formula	symmetry	system	theory	lattice constant a [Å]	lattice constant b [Å]	lattice constant c [Å]	density [g/cm³]	mean distance to the nearest neighbour [Å]	shortest distance from H to its first shell of neighbours [Å]
triclinic C6H11NSe5	P1, triclinic	at 8 GPa	HSE06+D3	5.709	6.589	6.671	3.622	1.264	1.031